Computed values

HSE06 hybrid DFT gives a vacancy of O in rutile TiO2 (P42/mnm) (net spin 0 μB at charge +2 and 1 μB at charge +1) (remark: depends on the cell's size; the host also self-traps holes; such energies were too low in their lab check) a vertical emission energy if radiative (hole capture at charge +1) of 2.14 eV.
HSE06 hybrid DFT predicts that As on Ga's site next to interstitial H in zinc-blende GaAs (F-43m) (net spin 1 μB at charge 0 and 0 μB at charge -1) (remark: one charge is never the lowest (negative U); such energies were too low in their lab check) has a vertical emission energy if radiative (electron capture at charge 0) of 0.16 eV, a vertical photoionization energy (electron release from charge -1) of 0.37 eV, a vertical emission energy if radiative (hole capture at charge -1) of 0.98 eV and a vertical photoionization energy (hole release from charge 0) of 1.19 eV.
DD-r2SCAN gives the point defect Al_Y in C-type Y2O3 (on the Y site with 6 O neighbours at a mean 2.28 Å, net spin 2 μB at charge +2 and 1 μB at charge +1) (remark: such values missed their lab check) a vertical emission energy if radiative (electron capture at charge +2) of 4.06 eV and a vertical photoionization energy (electron release from charge +1) of 6.69 eV.
r2SCAN meta-GGA predicts that the Li_Ga–V_O pair in β-Ga2O3 (on the Ga site with 6 O neighbours at a mean 2.00 Å and the O site with 3 Ga neighbours at a mean 1.87 Å, net spin 1 μB at charge -1 and 0 μB at charge -2, in a metastable form at charge -1) (remark: one charge is never the lowest (negative U); the host also self-traps holes; such energies were too low in their lab check) has a vertical emission energy if radiative (hole capture at charge -2) of 0.65 eV and a vertical photoionization energy (hole release from charge -1) of 3.01 eV.
r2SCAN meta-GGA predicts that Pb on Zr's site in monoclinic ZrO2 (P21/c) (net spin 1 μB at charge -1 and 0 μB at charge -2) (remark: one charge is never the lowest (negative U); such energies were too low in their lab check) has a vertical emission energy if radiative (electron capture at charge -1) of 1.02 eV and a vertical photoionization energy (electron release from charge -2) of 2.81 eV.
HSE06 hybrid DFT predicts that the Al_Ga–Li_Zn pair in InGaZnO4 (No. 10) (with its cations ordered, net spin 2 μB at charge +1 and 1 μB at charge 0) (remark: the pair isn't bound at some charges; such energies were too low in their lab check) has a vertical emission energy if radiative (electron capture at charge +1) of 1.64 eV and a vertical photoionization energy (hole release from charge +1) of 1.38 eV.
r2SCAN meta-GGA predicts that the N_Si–Ni_i pair in diamond cubic Si (net spin 1 μB at charge 0 and 0 μB at charge -1) (remark: such energies were too low in their lab check) has a vertical emission energy if radiative (electron capture at charge 0) of 0.35 eV, a vertical photoionization energy (electron release from charge -1) of 0.56 eV, a vertical emission energy if radiative (hole capture at charge -1) of 0.21 eV and a vertical photoionization energy (hole release from charge 0) of 0.42 eV.
HSE06 hybrid DFT gives the P_C–C_i pair in 4H-SiC (on the hexagonal site of C, net spin 0 μB at charge +3 and 1 μB at charge +2, in a metastable form at charge +2) (remark: it has rearranged away from the named sites; the pair isn't bound at some charges; such energies were too low in their lab check) a vertical emission energy if radiative (electron capture at charge +3) of 0.85 eV, a vertical photoionization energy (electron release from charge +2) of 2.25 eV, a vertical emission energy if radiative (hole capture at charge +2) of 0.89 eV and a vertical photoionization energy (hole release from charge +3) of 2.29 eV.
HSE06 hybrid DFT predicts that the point defect Os_Mg in MgO (No. 225) (net spin 3 μB at charge +3 and 2 μB at charge +2) (remark: such energies were too low in their lab check) has a vertical emission energy if radiative (electron capture at charge +3) of 3.97 eV, a vertical photoionization energy (electron release from charge +2) of 6.22 eV, a vertical emission energy if radiative (hole capture at charge +2) of 0.32 eV and a vertical photoionization energy (hole release from charge +3) of 2.57 eV.
HISS gives C on O's site next to Sn on Hf's site in monoclinic HfO2 (P21/c) (on the O site with 3 Hf neighbours at a mean 2.08 Å, net spin 1 μB at charge +3 and 0 μB at charge +2) (remark: it has rearranged away from the named sites; one charge is never the lowest (negative U); such values missed their lab check) a vertical emission energy if radiative (electron capture at charge +3) of 2.40 eV and a vertical photoionization energy (electron release from charge +2) of 5.24 eV.
r2SCAN meta-GGA predicts that the point defect C_O in alpha-Al2O3 (net spin 0 μB at charge +6 and 1 μB at charge +5, in a metastable form at charge +6) (remark: it has rearranged away from the named sites; one charge is never the lowest (negative U); the same atoms are lower as another defect; an unsure charge correction; such energies were too low in their lab check) has a vertical emission energy if radiative (electron capture at charge +6) of 4.62 eV and a vertical photoionization energy (hole release from charge +6) of 2.53 eV.
HSE06 hybrid DFT predicts that the point defect Sb_Hf in HfZrO4 (No. 7) (net spin 0 μB at charge -3 and 1 μB at charge -4, in a metastable form at charge -4) (remark: one charge is never the lowest (negative U); the same atoms are lower as another defect; the host also self-traps holes; such energies were too low in their lab check) has a vertical emission energy if radiative (hole capture at charge -4) of 4.03 eV.